First-principles data

The etch reaction HfF4(s) + Hacnac(g) → HfF3(acnac)(g) + HF(g) (acnac = 4-iminopent-2-en-2-olate) of HfF4 (bulk) (C2/c) was studied in HSE06-D3(BJ)//r2SCAN+rVV10 (remark: only r2SCAN+rVV10 has a lab check's verdict), where its overall reaction energy per atom removed equals 2.12 eV. Within DFT (r2SCAN), a Zn atom (bonded to 3 O and 1 H; to 4 O without the defect; 1.75 Å from the defect) at interstitial H (charge -1; as H on metal; nearest metals Zn at 1.6 Å, Zn at 1.7 Å, In at 2.6 Å, In at 2.7 Å and In at 3.5 Å) in amorphous 3:1:1 indium-gallium-zinc oxide (remark: not checked against measurements; a learned potential made the glass; usually not the lowest form at this charge; includes a lasting rearrangement of the glass; without the cell's charged background, about 0.2 eV higher per unit of positive charge; with the core hole its sign may differ) is found to have an initial-state Zn 1s binding-energy shift (relative to its element's mean in the defect-free film) of 0.20 eV and an initial-state Zn 1s binding-energy shift (relative to the same atom without the defect) of 0.25 eV. Within r2SCAN on r2SCAN+rVV10 geometries, a C atom (bonded to 2 O and C, and to Ru of the surface) of intact adsorbed acetic acid on pristine RuAl (110) facet (coverage = 1.00/nm2) is found to have a Bader charge of C (ground state) of 0.94 e, a Bader charge of C (with the core hole, counting its charge) of -0.01 e and an adsorbate's gain of Bader electrons with the core hole (which overstates the charge transfer) of 0.84. Within hybrid DFT (HSE06), O vacancy with 2 added H atoms near the amorphous Al2O3/amorphous InGaZnO4 interface (at a depth of 0.7 Å in amorphous InGaZnO4 from interface 2) (remark: one site in one model) is found to have a net spin moment (charge state +2) of 0.00 μB.